Simulation summary

Task: estimate the r2SCAN+rVV10 result for the band of the O-H stretch of weakly hydrogen-bonded OH bonded to Si (one mode per cell) at the reacting site after the step O-HfCl3* + glycol → O-HfCl2(OCH2CH2OH)* + HCl (earlier: HfCl4 binds at O-H and loses Cl as HCl) on α-cristobalite SiO2(101) surface with 4.9 single silanol groups per nm² (1.6 nm² cell) (remark: such values missed their lab check in r2SCAN+rVV10; the product may have lower forms; rough for a hydrogen-bonded group).
Answer: Morse-corrected vibrational frequency 3553 cm^-1

Q: What does r2SCAN+rVV10 give for the band of the O-H stretch of weakly hydrogen-bonded OH bonded to Ga (one mode per cell) at the reacting site before the step O-H* + MoO2Cl2 → O-MoO2Cl* + HCl on a-InGaZnO4 terminated by OH at an areal density of 6.9 nm⁻² (1.2 nm² cell) (remark: such values missed their lab check in r2SCAN+rVV10; one small patch, and a learned potential made the glass; rough for a hydrogen-bonded group)?
A: The Morse-corrected vibrational frequency is 3491 cm^-1.

Q: What does r2SCAN+rVV10 give for the band of the O-H stretch of hydrogen-bonded OH bonded to two Al (the higher in wavenumber of 2 such; one mode per cell) at the reacting site after the step O-H* + SiPh(OMe)3 → O-SiPh(OMe)2* + MeOH on OH-terminated α-Al2O3(0001) with 15.3 bridging OH nm⁻² (1.4 nm² cell) (remark: such values missed their lab check in r2SCAN+rVV10; the product may have lower forms; rough for a hydrogen-bonded group)?
A: The Morse-corrected vibrational frequency is 3571 cm^-1.